Computed values

ωB97M-V/SMD//B3LYP-D4 predicts that Si–N bond cleavage in SiF$_3$-N(SiH$_3$)$_2$ (a silicon nitride cluster model) by OH⁻ with N(CH$_3$)$_4$⁺ in aqueous solution (associative mechanism, 3 additional explicit waters, preformed etchant complex at 1 mol/L) (remark: this method missed its lab check; ωB97M-V's Si-N barriers are far below those from measured etch rates) has a gas-phase electronic contribution to the activation free energy at 25 °C of 51.9 kJ mol⁻¹, a continuum solvation contribution to the Gibbs energy of activation at 25 °C of 42.7 kJ mol⁻¹, a ΔZPVE term in ΔG‡ (25 °C) of -11.4 kJ mol⁻¹, a thermal enthalpy component of the free energy barrier at 25 °C of -2.8 kJ mol⁻¹ and a ΔG‡ − ΔH‡ at 25 °C (entropic term, −TΔS‡) of 5.7 kJ mol⁻¹.
RPA@PBEsol//r²SCAN+rVV10 gives TiCl$_4$ on a-Al$_2$O$_3$ with 7.2 F per nm² (not dissociated, surface concentration 0.90E14 cm-2) (remark: not checked against measurements; partly dissociated, with a bond stretched by over 18%; one small patch, and a learned potential made the glass; the surface is metastable, as it has a lower form; a bond of the surface opens) an E$_{slab}$+ads − E$_{slab}$ − E$_{ads}$,free of -1.34 eV.
transition-state theory on r²SCAN+rVV10 gives bis(ethylcyclopentadienyl)ruthenium adsorbed on a full inhibitor layer of butyl(dimethylamino)dimethylsilane (bound by SiMe2(nBu)(NMe2) + H* → SiC6H15* + C2H7N; 0.7 per nm²) on methylated a-SiO$_2$ (SiOCH model) with 2.8 Si-CH$_3$ and 1.4 OH per nm² (slab cell with a surface area of 1.45 nm²) (remark: not checked against measurements; one patch of a glass that a learned potential made; the slab may have a lower form; with estimated vibrations) an Arrhenius activation energy of molecular desorption at 250 °C of 0.59 eV, a log₁₀ of the Arrhenius prefactor for desorption of the intact molecule, in s⁻¹, at 250 °C of 18.2, a log10 k$_{des}$ (k$_{des}$ in s⁻¹) for desorption of the intact molecule at 150 °C of 11.2 and a log10 k$_{des}$ (k$_{des}$ in s⁻¹) for desorption of the intact molecule at 250 °C of 12.6.
DFT (r2SCAN) gives a Zn atom (bonded to 4 O; 3.16 Å from the defect) at an O vacancy (charge 0; the missing O was bonded to 2 In, 1 Ga and 1 Zn; nearest metals Ga at 1.4 Å, In at 2.0 Å, Zn at 2.5 Å, In at 2.7 Å and Zn at 3.2 Å) in amorphous InGaZnO$_4$ (remark: such values missed their lab check; a learned potential made the glass) a QCC C_Q for Zn-67 of 16.0 MHz and an EFG asymmetry parameter η of 0.38.